Calculated properties

With PBEsol ΔSCF on r2SCAN+rVV10 geometries, we obtain for a Cl atom (in ClHf; bonded to Hf) of the adsorbed product of the step O-H* + (O)2HfCl2* → (O)3HfCl* + HCl (earlier: HfCl4 binds at O-H and loses Cl as HCl, then the grafted group loses Cl as HCl to another O-H) on OH-terminated amorphous SiO2 (4.1 OH nm⁻²) (areal coverage of 0.69 per square nanometer) (remark: not checked against measurements; one small patch, and a learned potential made the glass; the surface is metastable, as it has a lower form; the product may have lower forms) a Cl 2p3/2 core-level shift with respect to Hf-bound Cl in gaseous HfCl4 of -0.90 eV.